Calculated properties

Formula	Symmetry	Case	Method	Remark	Result
B1 S1	P3̄m1, No. 164	-	r²SCAN+D3(BJ)	-	photon energy at which the absorption coefficient reaches 10 μm⁻¹ 4.033 eV; 589 nm reflectivity 19.87 %; RI at 589 nm 2.608; k (589 nm) 0.000; RI at 193 nm 3.861; k (193 nm) 0.947
manganese chromium telluride Mn₂CrTe₆	C2/m, No. 12	-	rev-vdW-DF2	-	magnetic moment per atom 0.93 μB/atom
lithium molybdenum sulfide Li₂MoS₄	Fd3̄m, No. 227	-	PBEsol	-	volume 19.5 Å3/atom
niobium chromium molybdenum boride Nb₄CrMoB₄	P4/m, No. 83	constrained to the Nb₄CrCuB₄ lattice	r²SCAN	-	elastic tensor component C33 528.1 GPa; elastic tensor component C44 234.1 GPa; Hill-averaged Poisson ratio 0.218; vL (polycrystal) 8.535 km/s; shear sound speed (polycrystalline) 5.126 km/s; ΘD (elastic) 749.3 K
Ti₄MoAl₃ intermetallic	P4/mmm, No. 123	constrained to the Ti₄MoRu₃ lattice	WC	-	computed bandgap energy 0.00 eV
FeIrMnGa	F-43m	-	PBEsol+DMFT	-	largest long-lived d-shell local moment in the paramagnetic state 3.181 Bohr magnetons; largest instantaneous d-electron local moment 3.430 Bohr magnetons
tungsten manganese boride WMn₂B₄	Immm, No. 71	-	r²SCAN	-	N(E) within ~0.2 eV of EF 0.300 states/eV per atom; degree of spin polarisation around EF -26.68 %; largest on-site spin moment 2.315 Bohr magnetons
Cd1 Pb4 Se3 Te2	R3̄m, No. 166	-	HSE06	-	crystal density 7.951 g/cm^3; average nearest-neighbor distance 3.067 angstrom; lattice parameter a 4.391 angstrom; c lattice constant 53.78 angstrom; average Cd-site bond length (6 nearest neighbors) 2.931 angstrom
PdNiSn2	P4mm	-	sX-LDA	-	computed bandgap energy 0.00 eV
YFeIn	C2/m	at 2 GPa	PBEsol	-	magnetic moment per atom 0.14 μB/atom
tin mercury sulfide SnHgS₂	P3m1, No. 156	-	PBEsol	doubtful: the cell is unstable against strain in DFT	elastic tensor component C11 78.73 GPa; elastic tensor component C12 23.37 GPa; elastic tensor component C13 4.67 GPa; elastic tensor component C33 14.88 GPa; elastic tensor component C44 -3.06 GPa
indium scandium oxide In₃ScO₆	R3̄, No. 148	applied [112̄0]–[0001] shear of +5.4%	MN12-SX	-	computed bandgap energy 2.72 eV
Hg4 Mg1 S2 Se4 Zn1	Cm, No. 8	-	r²SCAN	-	ΔEf -0.55 eV atom⁻¹
barium yttrium oxide BaY₂O₂	I4/mmm, No. 139	-	SevenNet-l3i5 (machine-learned potential)	doubtful: it relaxed to a cell whose proportions differ from the given one's by over 8%	ΔEf -2.30 eV atom⁻¹
lead iridium fluoride PbIrF₆	R3̄, No. 148	-	HLE17	-	computed bandgap energy 0.00 eV
Be1 Cd6 S3 Te4	R3m, No. 160	at p = 4 GPa	TASK	-	computed bandgap energy 1.39 eV
PdTaF6	Fm-3m	-	r²SCAN	-	volume 19.7 Å3/atom
PdAgZnAl intermetallic	F4̄3m, No. 216	constrained to the PdAgZnIn lattice	r²SCAN+SOC	-	N(E) within ~0.2 eV of EF 0.285 states/eV per atom; Fermi velocity averaged over the Fermi surface 12.26 10⁵ m/s
ScAgSe2	R-3m	-	WC	doubtful: it includes the strain energy of another functional's geometry	ΔEf -1.11 eV atom⁻¹
HfV2N	P4/nmm	-	PBEsol	-	volume 12.5 Å3/atom
zircon-type ScPO₄	I4₁/amd, No. 141	+0.8% strain applied along the [100] axis	r²SCAN	doubtful	directionally averaged hole effective mass (harmonic mean) 2.507 m_0
vanadium cobalt nickel silicide VCoNiSi₃	R3m, No. 160	+1.5% strain applied along the [11̄00] axis	HSE06	-	computed Eg^dir 1.301 eV; median ħω of optical transitions 3.027 eV
cesium zinc cobalt hydride CsZnCoH₆	P312, No. 149	at p = 3 GPa	optB86b-vdW	-	average electron effective mass 0.87 m_0
MgPt₆Ga intermetallic	P4/mmm, No. 123	-	MN12-SX	-	computed bandgap energy 0.00 eV